{"compound": "Ti2N", "space_group": "P42/mnm", "system": "Cd on Ti's site", "method": "RPBE on r2SCAN geometries", "remark": "not checked against measurements", "heat of solution of cadmium (references: bulk Cd and bulk Ti) [eV]": 4.02}
{"compound": "TiC", "space_group": "Fm-3m", "system": "interstitial Os", "method": "PBEsol on r2SCAN geometries", "remark": "not checked against measurements", "solution energy of Os relative to bulk Os [eV]": 8.67}
{"compound": "Ta5N6", "space_group": "P63/mcm, hexagonal", "system": "substitutional Na impurity at the Ta site (NaTa), most favorable crystallographically distinct site", "method": "r2SCAN", "remark": "not checked against measurements; the ideal crystal is unstable in this method", "heat of solution of sodium (references: bulk Na and bulk Ta) [eV]": -0.21}
{"compound": "MoP", "space_group": "P-6m2", "system": "interstitial Mn", "method": "optB86b-vdW on r2SCAN geometries", "remark": "not checked against measurements", "solution energy of Mn relative to bulk Mn [eV]": 3.74}
{"compound": "Ag_i in a-SiN:H ([H] = 20 at.%)", "system": "total charge -1, E_F halfway between the band edges, sample mean over cells with the metal at each cell's lowest-energy site", "method": "PBEsol on r2SCAN geometries", "remark": "not checked against measurements; the glass is a bond-switching model", "solution energy relative to bulk Ag [eV]": 1.95, "solution energy relative to an isolated Ag atom [eV]": -1.14}
{"compound": "RhSi", "space_group": "Pnma, orthorhombic", "system": "substitutional Zn impurity at the Rh site (ZnRh)", "method": "PBEsol on r2SCAN geometries", "remark": "not checked against measurements", "heat of solution of zinc (references: bulk Zn and bulk Rh) [eV]": 2.10}
{"compound": "added rhodium atom in amorphous silicon oxycarbide with 9% C and no H", "system": "total charge +2, E_F halfway between the band edges, sample mean over cells with the metal at each cell's lowest-energy site", "method": "HSE06 on r2SCAN geometries", "remark": "not checked against measurements; the glass is a bond-switching model", "solution energy relative to an isolated Rh atom [eV]": 0.56}
{"compound": "MoC", "space_group": "P-6m2, hexagonal", "system": "substitutional Ni impurity at the C site (NiC), rich limits from the elemental reference phases or the onset of spontaneous vacancy formation, neglecting secondary compound phases", "method": "PBEsol on r2SCAN geometries", "remark": "not checked against measurements", "heat of solution of bulk nickel at the Mo-rich limit [eV]": 4.28, "heat of solution of bulk nickel at the C-rich limit [eV]": 4.73}
{"compound": "Ta4N5", "space_group": "I4/m", "system": "Sn on Ta's site", "method": "r2SCAN", "remark": "not checked against measurements", "heat of solution of tin (references: bulk Sn and bulk Ta) [eV]": 5.08}
{"compound": "Co atom inserted into amorphous HfAl2O5", "system": "for q = 0, averaged over cells with only the lowest-energy site of each counted", "method": "PBEsol on r2SCAN geometries", "remark": "not checked against measurements; a learned potential made the glass; the glass settled further in some cells", "solution energy relative to bulk Co [eV]": 2.69, "solution energy relative to an isolated Co atom [eV]": -3.13}
{"compound": "Ti3SiC2", "space_group": "P63/mmc, hexagonal", "system": "substitutional Mg impurity at the Si site (MgSi)", "method": "RPBE on r2SCAN geometries", "remark": "not checked against measurements", "heat of solution of magnesium (references: bulk Mg and bulk Si) [eV]": 1.37}
{"compound": "extra W atom in phosphosilicate glass with one P to eight Si", "system": "total charge +3, E_F halfway between the band edges, sample mean over cells with the metal at each cell's lowest-energy site", "method": "DD-PBE0 on r2SCAN geometries", "remark": "not checked against measurements; the glass is a bond-switching model; this method may prefer other sites", "solution energy relative to an isolated W atom [eV]": -1.00}
{"compound": "an extra In atom in amorphous Ru70Ta30", "system": "relaxed from the largest voids, mean over sites", "method": "r2SCAN", "remark": "not checked against measurements; a learned potential made the glass", "solution energy relative to bulk In [eV]": 0.52}
{"compound": "Ta2C", "space_group": "P-3m1, trigonal", "system": "O at a vacancy trap on the C sublattice, O adjacent to 6 Ta, relative to the defect-free crystal and gas-phase O2, pure C as reservoir for the removed C", "method": "r2SCAN", "remark": "not checked against measurements", "E_sol (no ZPE) [eV]": -1.14, "zero-point-corrected energy of solution ΔE_sol [eV]": -1.12}
{"compound": "an extra Au atom in amorphous Al2O3", "system": "charge +3, Fermi level at mid-gap, mean over cells' lowest sites", "method": "HSE06 on r2SCAN geometries", "remark": "not checked against measurements; a learned potential made the glass", "solution energy relative to an isolated Au atom [eV]": 3.13}
{"compound": "Al3Nb", "space_group": "I4/mmm, tetragonal", "system": "substitutional Pd impurity at the Al site (PdAl), most favorable crystallographically distinct site", "method": "PBEsol on r2SCAN geometries", "remark": "not checked against measurements", "heat of solution of palladium (references: bulk Pd and bulk Al) [eV]": -0.27}
{"compound": "borosilicate glass with four B to 15 Si (modelled as Si30B8O72)", "system": "one triplet O2 molecule, at one cell's lowest site, centred 3.22 Å from the nearest atom of the undisturbed glass, closest contact O to B 3.16 Å", "method": "r2SCAN on r2SCAN+rVV10 geometries", "remark": "not checked against measurements; the glass is a bond-switching model; the search can miss sites where the gas takes an electron or reacts", "ΔE_sol (free gas → dissolved state, negative if exothermic) [eV]": -0.10}
{"compound": "NbB2", "space_group": "P6/mmm, hexagonal", "system": "substitutional Li impurity at the Nb site (LiNb)", "method": "PBEsol on r2SCAN geometries", "remark": "not checked against measurements", "heat of solution of lithium (references: bulk Li and bulk Nb) [eV]": 0.50}
{"compound": "an extra Al atom in amorphous GeS2", "system": "charge +1, Fermi level at mid-gap, mean over cells' lowest sites", "method": "DD-PBE0 on r2SCAN geometries", "remark": "not checked against measurements; a learned potential made the glass; the guest binds to a flaw of the glass in some cells", "solution energy relative to an isolated Al atom [eV]": -5.73}
{"compound": "AlNi", "space_group": "Pm-3m, cubic", "system": "substitutional Be impurity at the Ni site (BeNi)", "method": "PBEsol on r2SCAN geometries", "remark": "not checked against measurements", "heat of solution of beryllium (references: bulk Be and bulk Ni) [eV]": 1.39}
{"compound": "Fe atom inserted into amorphous Si3N4", "system": "total charge +1, E_F halfway between the band edges, sample mean over cells with the metal at each cell's lowest-energy site", "method": "HSE06 on r2SCAN geometries", "remark": "not checked against measurements; a learned potential made the glass; the guest binds to a flaw of the glass in some cells", "solution energy relative to an isolated Fe atom [eV]": -2.51}
{"compound": "Al3Ni2", "space_group": "P-3m1, trigonal", "system": "substitutional Ru impurity at the Al site (RuAl), lowest-energy inequivalent site, rich limits bounded by the elemental phases or spontaneous vacancy formation, competing compounds not considered", "method": "r2SCAN", "remark": "not checked against measurements", "heat of solution of bulk ruthenium at the Ni-rich limit [eV]": 1.05, "heat of solution of bulk ruthenium at the Al-rich limit [eV]": 2.11}
{"compound": "HfB2", "space_group": "P6/mmm, hexagonal", "system": "Cl at a vacancy trap on the Hf sublattice, Cl coordinated by 4 B and 2 Hf, vacancy formation energy included, Cl referenced to Cl2 gas and removed Hf to elemental Hf", "method": "r2SCAN", "remark": "not checked against measurements", "E_sol (no ZPE) [eV]": 9.43, "zero-point-corrected energy of solution ΔE_sol [eV]": 9.47}
{"compound": "amorphous Si52N56H16 (a model of Si-rich SiN:H at 13 at.% H concentration)", "system": "one NH3 molecule, at the minimum-energy site of one simulation cell, centre 2.31 Å from the closest atom of the guest-free glass, closest contact N···Si = 1.99 Å", "method": "r2SCAN on r2SCAN+rVV10 geometries", "remark": "not checked against measurements; the glass is a bond-switching model; for the intact gas, which may also react with the glass", "ΔE_sol (free gas → dissolved state, negative if exothermic) [eV]": -0.67}